First-principles data

According to r2SCANh, TiPtSi (F-43m) has a formation energy of -1.1 eV atom⁻¹. At the r2SCANh level, LaAgTi2O6 (Pc) shows a formation energy of -3.0 eV atom⁻¹.